Simulation summary

r²SCAN+U shifted to the HSE06 gap gives V4O3F9 in P1 a 589 nm refractive index along an indicatrix axis inclined at 47° to a of 1.67, a refractive index (589 nm, 20° from c) of 1.69 and a 589 nm refractive index along an indicatrix axis inclined at 45° to a of 2.28.
r²SCAN+rVV10 shifted to the HSE06 gap gives WSeS in P-6m2 a n<sub>o</sub>(589 nm) of 4.54 and a refractive index for 589 nm light polarised parallel to the c-axis of 3.16.
r²SCAN shifted to the HSE06 gap predicts that Na<sub>3</sub>Pb<sub>2</sub>NpS<sub>6</sub> in C2/m has a refractive index (589 nm, 43° from c) of 2.60, a refractive index for 589 nm light polarised at an angle of 40° to the b-axis of 2.92 and a 589 nm refractive index along an indicatrix axis inclined at 45° to a of 2.99.
r²SCAN+rVV10 shifted to the HSE06 gap gives InPuSn<sub>2</sub>Br<sub>8</sub> in P2/m a 589 nm refractive index along an indicatrix axis inclined at 43° to a of 2.20, a n<sub>b</sub>(589 nm) of 2.22 and a refractive index (589 nm, 44° from c) of 2.23.
r²SCAN+U shifted to the HSE06 gap gives TmMnO<sub>3</sub> in Pnma a refractive index along the a axis at 589 nm of 2.37, a n<sub>b</sub>(589 nm) of 2.25 and a refractive index for 589 nm light polarised parallel to the c-axis of 2.48.
r²SCAN+rVV10 shifted to the HSE06 gap gives Ge<sub>3</sub>As<sub>2</sub>Te<sub>6</sub> in R-3m a n<sub>o</sub>(589 nm) of 4.44 and a refractive index for 589 nm light polarised parallel to the c-axis of 4.49.
r²SCAN+U+rVV10 shifted to the HSE06 gap gives NaCaMnCl5 in C2/c a refractive index at 589 nm for light polarized almost perpendicular to the bc plane of 1.66, a refractive index (589 nm, 5° from c) of 1.67 and a n<sub>b</sub>(589 nm) of 1.68.
r²SCAN shifted to the HSE06 gap + spin-orbit coupling gives FrRbSb<sub>3</sub> in Fmmm a refractive index along the a axis at 589 nm of 3.58, a n<sub>b</sub>(589 nm) of 2.30 and a refractive index for 589 nm light polarised parallel to the c-axis of 2.77.
r²SCAN+rVV10 shifted to the HSE06 gap predicts that UH₁₂C₈O₆ in P1̄ has a refractive index (589 nm, 55° from c) of 1.69, a refractive index (589 nm, 49° from c) of 1.72 and a 589 nm refractive index along an indicatrix axis inclined at 34° to a of 1.75.
r²SCAN+rVV10 shifted to the HSE06 gap predicts that RbSb in P2<sub>1</sub>/c has a 589 nm refractive index along an indicatrix axis inclined at 10° to a of 2.99, a refractive index (589 nm, 14° from c) of 3.10 and a n<sub>b</sub>(589 nm) of 3.78.
r²SCAN+rVV10 shifted to the HSE06 gap gives CsGaAsH in P3m1 a n<sub>o</sub>(589 nm) of 3.38 and a refractive index for 589 nm light polarised parallel to the c-axis of 2.55.
r²SCAN+rVV10 shifted to the HSE06 gap predicts that BaSrCaBr<sub>6</sub> in P-31c has a n<sub>o</sub>(589 nm) of 1.76 and a refractive index for 589 nm light polarised parallel to the c-axis of 1.74.
r²SCAN shifted to the HSE06 gap predicts that ErZnAsO in P4/nmm has a n<sub>o</sub>(589 nm) of 3.53 and a refractive index for 589 nm light polarised parallel to the c-axis of 3.19.
r²SCAN+rVV10 shifted to the HSE06 gap gives CsCeAgSe3 in P21/m a refractive index (589 nm, 31° from c) of 2.54, a 589 nm refractive index along an indicatrix axis inclined at 52° to a of 3.12 and a n<sub>b</sub>(589 nm) of 3.10.
r²SCAN shifted to the HSE06 gap predicts that SrPuO3 in Imma has a refractive index along the a axis at 589 nm of 2.00, a n<sub>b</sub>(589 nm) of 2.18 and a refractive index for 589 nm light polarised parallel to the c-axis of 2.04.
r²SCAN shifted to the HSE06 gap gives MgSnSi<sub>2</sub>O<sub>6</sub> in C2/c a n<sub>b</sub>(589 nm) of 1.79, a 589 nm refractive index along an indicatrix axis inclined at 9° to a of 1.82 and a n (λ = 589 nm, E nearly ⊥ ab) of 1.87.
r²SCAN+rVV10 shifted to the HSE06 gap predicts that C<sub>3</sub>H<sub>10</sub>Cl<sub>5</sub>Hg<sub>2</sub>N in P-1 has a 589 nm refractive index along an indicatrix axis inclined at 10° to a of 1.73, a refractive index (589 nm, 29° from c) of 1.77 and a refractive index for 589 nm light polarised at an angle of 14° to the b-axis of 1.87.
r²SCAN+rVV10 shifted to the HSE06 gap predicts that K<sub>3</sub>Fe<sub>2</sub>Se<sub>4</sub> in Pnma has a refractive index along the a axis at 589 nm of 2.28, a n<sub>b</sub>(589 nm) of 2.68 and a refractive index for 589 nm light polarised parallel to the c-axis of 2.28.
r²SCAN shifted to the HSE06 gap gives CsSr<sub>4</sub>(BO<sub>3</sub>)<sub>3</sub> in Ama2 a refractive index along the a axis at 589 nm of 1.75, a n<sub>b</sub>(589 nm) of 1.74 and a refractive index for 589 nm light polarised parallel to the c-axis of 1.76.
r²SCAN+rVV10 shifted to the HSE06 gap predicts that Tl2Tb2HfSe6 in C2/m has a refractive index at 589 nm for light polarized almost perpendicular to the bc plane of 2.95, a n<sub>b</sub>(589 nm) of 3.05 and a refractive index (589 nm, 4° from c) of 3.06.
r²SCAN+rVV10 shifted to the HSE06 gap predicts that Rb5N2I4 in P2/m has a n<sub>b</sub>(589 nm) of 1.73, a 589 nm refractive index along an indicatrix axis inclined at 20° to a of 1.79 and a refractive index (589 nm, 18° from c) of 1.81.
r²SCAN+rVV10 shifted to the HSE06 gap gives Ba<sub>2</sub>SrCa<sub>3</sub>Te<sub>6</sub> in C2/m a n<sub>b</sub>(589 nm) of 2.58, a 589 nm refractive index along an indicatrix axis inclined at 45° to a of 2.58 and a refractive index (589 nm, 31° from c) of 2.60.
r²SCAN+rVV10 shifted to the HSE06 gap gives Na2LiI2Br in Cmc21 a refractive index along the a axis at 589 nm of 1.85, a n<sub>b</sub>(589 nm) of 1.84 and a refractive index for 589 nm light polarised parallel to the c-axis of 1.84.
r²SCAN shifted to the HSE06 gap gives BaZnZr2N4 in Cmcm a refractive index along the a axis at 589 nm of 3.38, a n<sub>b</sub>(589 nm) of 3.10 and a refractive index for 589 nm light polarised parallel to the c-axis of 2.93.